With rVV10, we obtain for triclinic Ca3At2I4 (No. 2) (remark: doubtful) a conduction-band effective mass of 0.69 m_0.
With LDA, we obtain for trigonal KNaCu2Se2 (No. 164) a conduction-band effective mass of 0.09 m_0.
Calculations on trigonal HfSn3S3Se5 (No. 156) with HSE06+D3(BJ) yield a conduction-band effective mass of 0.42 m_0.
Calculations on monoclinic Mg4CdZnO6 (No. 10) with r²SCAN yield a conduction-band effective mass of 0.33 m_0.
Calculations on cubic CsYRuH6 (No. 216) with revTPSS (remark: doubtful) yield a conduction-band effective mass of 1.56 m_0.
With PBEsol+SOC, we obtain for monoclinic Be2Si2P3Sb (No. 5) a conduction-band effective mass of 0.27 m_0.
Calculations on trigonal KNaZn2Sb2 (No. 164) with r²SCAN yield a conduction-band effective mass of 0.09 m_0.
Calculations on Cd3Be3Se5Te (P3m1) with r²SCAN yield a conduction-band effective mass of 0.18 m_0.
With HLE17, we obtain for SrCaTi2N4 (P4mm) (remark: doubtful) a conduction-band effective mass of 0.37 m_0.
With WC, we obtain for rhombohedral MgLaNS (No. 160) a conduction-band effective mass of 0.65 m_0.
Calculations on CsZnSbBr4Cl2 (C2) with r2SCAN+D3(BJ) (remark: doubtful) yield a conduction-band effective mass of 1.26 m_0.
Calculations on MgCdO2 (Pmmn) with r²SCAN yield a conduction-band effective mass of 0.25 m_0.